Computed values

The etch step (*N)2SiF2 + FNO(g) → (*N)SiF3 + *N(NO) (FNO breaking the Si-N back bond; once the site has reacted with 1 HF) on a-Si3N4 with coverages of 4.3 nm⁻² for F and 4.3 nm⁻² for NH (at the silicon atom that originally has 1.58 and 1.58 Å Si-F bonds and 1.72 and 1.74 Å Si-N bonds, losing the 1.72 Å bond, 1.16 nm² per cell) was studied in HSE06-D3(BJ)//r2SCAN+rVV10 (remark: r2SCAN+rVV10 missed its lab check on barriers; a lower path may exist; its edge-sharing tetrahedra may be unusually reactive; one patch of a glass that a learned potential made; one site of one small amorphous model; the surface is metastable, as it has a lower form), where its activation barrier relative to the adsorbed reactants equals 0.91 eV, its TS energy relative to isolated reactants equals 0.55 eV, its reverse barrier height equals 1.71 eV and its overall activation barrier ΔE‡ (largest uphill difference between any state and a subsequent one) equals 0.91 eV.

Within r2SCAN-D4//PBE0-D3(BJ), the gas-phase reaction WF5(OH) → WF5 + OH (remark: not checked against measurements) is found to have a bond dissociation energy at 298 K (as an enthalpy) of 426.9 kJ mol⁻¹.

Within scalar-relativistic r2SCAN, the isolated neutral Al–I diatomic system (most stable electronic state found, E = 0 for the dissociated atoms) (remark: not checked against measurements) is found to have an interatomic potential energy U(r) at r = 0.6 Å of 772.4 eV, an interatomic potential energy U(r) at r = 0.7 Å of 475.9 eV, an interatomic potential energy U(r) at r = 0.8 Å of 293.5 eV, an interatomic potential energy U(r) at r = 0.9 Å of 185.9 eV, an interatomic potential energy U(r) at r = 1 Å of 122.1 eV and an interatomic potential energy U(r) at r = 1.1 Å of 82.94 eV.

Within HSE06 ΔSCF on r2SCAN+rVV10 geometries, a Mg atom (bonded to 2 C, and to 4 O of the surface) of intact adsorbed MgCp2 on OH-terminated amorphous Al2O3 (7.2 OH nm⁻²) (adsorbate coverage of 0.90 per nm²) (remark: not checked against measurements; one small patch, and a learned potential made the glass; the surface is metastable, as it has a lower form; partly dissociated, with a bond stretched by over 18%; a bond of the surface opens) is found to have a core-level Mg 2p3/2 binding-energy shift (relative to Mg bonded to 10 C in gaseous MgCp2) of -1.05 eV.

Within r2SCAN+rVV10, a freestanding MgO thin film with (100) surfaces and 8 cation layers derived from the Fm-3m rocksalt structure (2×2 surface unit cell, area 35 Å², HCl adsorbed on both sides, 2 on each) (remark: not checked against measurements; sensitive to the arrangement of H; the k-mesh can miss a band edge) is found to have an electron affinity χ referenced to the bulk CBM on the side with the higher vacuum level of 3.99 eV and a χ (bulk CBM, lower-E_vac side) of 2.35 eV.

Within r2SCAN+rVV10, the reaction N-H* + SiH(NMe2)3 → N-SiH(NMe2)2* + HNMe2 (first ligand exchange) on Si(100)-2×1 saturated with coadsorbed NH2 and H (one pair per dimer, all NH2 on one side of the row) (simulation box cross-sectional area: 1.18 nm2) (remark: its k-points omit Γ, so the gap may be too wide) is found to have a calculated energy gap of the unreacted thin slab including surface states of 1.52 eV, a calculated E_LUMO − E_HOMO of the thin slab in the TS configuration (surface states counted) of 1.43 eV and a calculated final-state band gap Eg of the thin slab (with surface states, without any gas-phase product) of 1.54 eV.

the aqueous Si(OH)3-CH2SiH3 + HF2⁻ reaction (Si-C bond broken, SiC or SiCO cluster model) (plus 6 explicit H2O, etchant conc. 1 M, proceeding associatively) was studied in r2SCAN-D4/SMD//B3LYP-D4 (remark: this method missed its lab check), where its reactant-complex free energy at 25 °C, referenced to the free reactants equals 3.9 kJ mol⁻¹, its ΔG‡(TS1) vs. separated reactants (Si–F formation, 25 °C) equals 62.0 kJ mol⁻¹, its relative Gibbs energy of the intermediate adduct (25 °C, separated reactants taken as zero) equals 43.7 kJ mol⁻¹, its relative Gibbs energy of TS2 at 25 °C (Si-C cleavage and 3 H transfers, separated reactants = 0) equals 139.6 kJ mol⁻¹ and its free energy of the product complex with respect to the isolated reactants at 25 °C equals -85.1 kJ mol⁻¹.

A C atom (in C6H18HfN3; bonded to 3 H and N; C-N 1.45 Å) of the adsorbed product of the step Hf(NMe2)4 → Hf(NMe2)3* + NMe2* on bare Mo(110) (coverage 0.89 per nm²) was studied in PBEsol ΔSCF on r2SCAN+rVV10 geometries (remark: its lab check passed, but had no case like this; the product may have lower forms; the hole is probably overscreened in this small cell; a charge-transfer final state, so the main line may lie higher), where its binding energy of the C 1s photoemission line (zero at the Fermi level, calibrated using one measured line) equals 285.80 eV.

the aqueous equilibrium [Cr(C2H3N3)(H2O)5]³⁺ ⇌ [Cr(C2H3N3)(OH)(H2O)4]²⁺ + H⁺ (ligand, in any protonation state: 1,2,4-triazole) was studied in PBE0-D3(BJ)/SMD//B3LYP-D4 with 12 explicit outer waters (remark: the same calculation in ωB97M-V/SMD missed its lab check; the method's mean absolute error on like measurements is 2.2 log units), where its dissociation constant (pKa, 25 °C) equals 4.5.

Within r²SCAN, ScRu3C in Pm-3m (remark: not checked against measurements) is found to have a ρ₀ × λ, isotropic constant electron mean free path of 13.0 ×10⁻¹⁶ Ω m².

Within RPBE//rev-vdW-DF2, Ta(CH3O)2* + CH3O* formation from Ta(CH3O)3* on the (10-11) plane of ε-TaN with a terminating N layer is found to have an Ea from the adsorbed reactant of 0.44 eV.

Within r²SCAN, an O atom (bonded to 3 Ga; 3.90 Å from the defect) at interstitial H (charge -1; as a hydroxyl; nearest metals Ga at 2.5 Å, Ga at 2.6 Å, Ga at 2.6 Å, Ga at 2.7 Å and Ga at 3.0 Å) in amorphous Ga2O3 (remark: not checked against measurements; a learned potential made the glass; metals trap two of the electrons, and in HSE06 such forms are almost never as stable as charge +1; without the cell's charged background, about 0.2 eV higher per unit of positive charge; with the core hole its sign may differ) is found to have an O 1s binding energy shift in the initial-state approximation, relative to the O mean in the pristine film of -0.40 eV and a ΔEB(O 1s, initial state) with respect to the same site in the defect-free cell of -0.19 eV.